Computed values

Calculations on a Fe_{In} center in zinc-blende indium(III) phosphide (#216) (most favourable atomic arrangement for each defect charge) with HSE06 hybrid DFT yield a relaxation volume (charge -1, Fermi level at the valence band top) of -10.4 Å³, a relaxation volume (charge -1, Fermi level at the conduction band bottom) of -24.6 Å³, a slope of the formation energy with tensile biaxial strain in the (001) plane (charge -1, Fermi level at the valence band top) of 42 meV/% and a slope of the formation energy with tensile strain under uniaxial stress along [110] (charge -1, Fermi level at the valence band top) of 21 meV/%.

With HSE06 hybrid DFT, we obtain for B on Al's site next to Sc on Al's site in wurtzite AlN (P63mc) (in its lowest form at each charge) (remark: not checked against measurements) a relaxation volume (charge -1, Fermi level at the valence band top) of -1.4 Å³, a relaxation volume (charge -1, Fermi level at the conduction band bottom) of -8.4 Å³, a slope of the formation energy with tensile biaxial strain in the (001) plane (charge -1, Fermi level at the valence band top) of -155 meV/%, a slope of the formation energy with tensile strain under uniaxial stress along [100] (charge -1, Fermi level at the valence band top, minimum over orientations) of -83 meV/% and a slope of the formation energy with tensile strain under uniaxial stress along [100] (charge -1, Fermi level at the valence band top, maximum over orientations) of -35 meV/%.

Calculations on Ga on Al's site next to interstitial O in alpha-Al2O3 (R-3c) (in its lowest form at each charge) with HSE06 hybrid DFT (remark: not checked against measurements) yield a relaxation volume (charge 0) of 10.6 Å³, a slope of the formation energy with tensile biaxial strain in the (001) plane (charge 0) of -318 meV/%, a slope of the formation energy with tensile strain under uniaxial stress along [100] (charge 0, minimum over orientations) of -145 meV/% and a slope of the formation energy with tensile strain under uniaxial stress along [100] (charge 0, maximum over orientations) of -71 meV/%.

With GGA-PBEsol, we obtain for a S_{i} center in 3C-gallium(III) phosphide (minimum-energy geometry along the jump path) (remark: not checked against measurements) a relaxation volume (charge 0) of 20.3 Å³.

With HSE06 hybrid DFT, we obtain for Mg on Hf's site next to Y on Hf's site in monoclinic HfO2 (P21/c) (in its lowest form at each charge) (remark: not checked against measurements) a relaxation volume (charge 0) of 6.3 Å³.

Calculations on a Na_{Ga} center in cubic gallium(III) arsenide (most favourable atomic arrangement for each defect charge) with r2SCAN meta-GGA (remark: the spin is unsure) yield a relaxation volume (charge 0) of 13.7 Å³, a slope of the formation energy with tensile biaxial strain in the (001) plane (charge 0, minimum over orientations) of -97 meV/%, a slope of the formation energy with tensile biaxial strain in the (001) plane (charge 0, maximum over orientations) of -58 meV/%, a slope of the formation energy with tensile strain under uniaxial stress along [110] (charge 0, minimum over orientations) of -62 meV/% and a slope of the formation energy with tensile strain under uniaxial stress along [110] (charge 0, maximum over orientations) of -29 meV/%.

With DD-r2SCAN, we obtain for the Si_{Y}–Hf_{Y} pair in cubic yttria (#206) (most favourable atomic arrangement for each defect charge) (remark: not checked against measurements) a relaxation volume (charge -1, Fermi level at the valence band top) of -1.4 Å³ and a relaxation volume (charge -1, Fermi level at the conduction band bottom) of -6.0 Å³.

Calculations on the F_{i}–Zn_{Ga} pair in wurtzite gallium(III) nitride (most favourable atomic arrangement for each defect charge) with DD-r2SCAN (remark: not checked against measurements) yield a relaxation volume (charge -1, Fermi level at the valence band top) of 11.5 Å³, a relaxation volume (charge -1, Fermi level at the conduction band bottom) of 5.5 Å³, a slope of the formation energy with tensile biaxial strain in the (001) plane (charge -1, Fermi level at the valence band top) of -145 meV/%, a slope of the formation energy with tensile strain under uniaxial stress along [100] (charge -1, Fermi level at the valence band top, minimum over orientations) of -54 meV/% and a slope of the formation energy with tensile strain under uniaxial stress along [100] (charge -1, Fermi level at the valence band top, maximum over orientations) of -46 meV/%.

With r2SCAN meta-GGA, we obtain for the S_{C}–B_{Si} pair in 4H-silicon carbide (#186) (most favourable atomic arrangement for each defect charge) (remark: not checked against measurements) a relaxation volume (charge +1, Fermi level at the valence band top) of 2.6 Å³, a relaxation volume (charge +1, Fermi level at the conduction band bottom) of 2.9 Å³, a slope of the formation energy with tensile biaxial strain in the (001) plane (charge +1, Fermi level at the valence band top) of -111 meV/%, a slope of the formation energy with tensile strain under uniaxial stress along [100] (charge +1, Fermi level at the valence band top, minimum over orientations) of -55 meV/% and a slope of the formation energy with tensile strain under uniaxial stress along [100] (charge +1, Fermi level at the valence band top, maximum over orientations) of -24 meV/%.

With r2SCAN meta-GGA, we obtain for Al on Ge's site next to interstitial F in diamond-cubic Ge (Fd-3m) (in its lowest form at each charge) a relaxation volume (charge -2, Fermi level at the valence band top) of 10.9 Å³, a relaxation volume (charge -2, Fermi level at the conduction band bottom) of -4.0 Å³, a slope of the formation energy with tensile biaxial strain in the (001) plane (charge -2, Fermi level at the valence band top) of -64 meV/%, a slope of the formation energy with tensile strain under uniaxial stress along [110] (charge -2, Fermi level at the valence band top, minimum over orientations) of -51 meV/% and a slope of the formation energy with tensile strain under uniaxial stress along [110] (charge -2, Fermi level at the valence band top, maximum over orientations) of -11 meV/%.

With HSE06 hybrid DFT, we obtain for Mg on B's site next to interstitial H in BN (F-43m) (in its lowest form at each charge) (remark: not checked against measurements) a relaxation volume (charge -2, Fermi level at the valence band top) of 14.8 Å³, a relaxation volume (charge -2, Fermi level at the conduction band bottom) of 13.8 Å³, a slope of the formation energy with tensile biaxial strain in the (001) plane (charge -2, Fermi level at the valence band top, minimum over orientations) of -595 meV/%, a slope of the formation energy with tensile biaxial strain in the (001) plane (charge -2, Fermi level at the valence band top, maximum over orientations) of -561 meV/%, a slope of the formation energy with tensile strain under uniaxial stress along [110] (charge -2, Fermi level at the valence band top, minimum over orientations) of -318 meV/% and a slope of the formation energy with tensile strain under uniaxial stress along [110] (charge -2, Fermi level at the valence band top, maximum over orientations) of -278 meV/%.

With HSE06 hybrid DFT, we obtain for N on C's site next to Sn on C's site in C (Fd-3m) (in its lowest form at each charge) a relaxation volume (charge -1, Fermi level at the valence band top) of 18.2 Å³, a relaxation volume (charge -1, Fermi level at the conduction band bottom) of 17.4 Å³, a slope of the formation energy with tensile biaxial strain in the (001) plane (charge -1, Fermi level at the valence band top, minimum over orientations) of -1093 meV/%, a slope of the formation energy with tensile biaxial strain in the (001) plane (charge -1, Fermi level at the valence band top, maximum over orientations) of -635 meV/%, a slope of the formation energy with tensile strain under uniaxial stress along [110] (charge -1, Fermi level at the valence band top, minimum over orientations) of -646 meV/% and a slope of the formation energy with tensile strain under uniaxial stress along [110] (charge -1, Fermi level at the valence band top, maximum over orientations) of -233 meV/%.

Calculations on the Li_{i}–Be_{Ga} pair in beta-gallium(III) oxide (most favourable atomic arrangement for each defect charge) with DD-r2SCAN (remark: not checked against measurements) yield a relaxation volume (charge +1, Fermi level at the valence band top) of 1.8 Å³ and a relaxation volume (charge +1, Fermi level at the conduction band bottom) of 9.0 Å³.

Calculations on the P_{Si}–N_{O} pair in zircon-type ZrSiO4 (most favourable atomic arrangement for each defect charge) with DD-r2SCAN (remark: not checked against measurements) yield a relaxation volume (charge 0) of -0.4 Å³, a slope of the formation energy with tensile biaxial strain in the (001) plane (charge 0) of -25 meV/%, a slope of the formation energy with tensile strain under uniaxial stress along [100] (charge 0, minimum over orientations) of -16 meV/% and a slope of the formation energy with tensile strain under uniaxial stress along [100] (charge 0, maximum over orientations) of -7 meV/%.

Calculations on the Sb_{Ge}–As_{Ge} pair in tetragonal germania (most favourable atomic arrangement for each defect charge) with r2SCAN meta-GGA (remark: not checked against measurements) yield a relaxation volume (charge 0) of 17.6 Å³, a slope of the formation energy with tensile biaxial strain in the (001) plane (charge 0) of -277 meV/% and a slope of the formation energy with tensile strain under uniaxial stress along [100] (charge 0) of -73 meV/%.

Calculations on a Sc_{Ga} center in zinc-blende gallium antimonide (#216) (most favourable atomic arrangement for each defect charge) with HSE06 hybrid DFT (remark: not checked against measurements) yield a relaxation volume (charge 0) of 15.2 Å³, a slope of the formation energy with tensile biaxial strain in the (001) plane (charge 0) of -59 meV/% and a slope of the formation energy with tensile strain under uniaxial stress along [110] (charge 0) of -28 meV/%.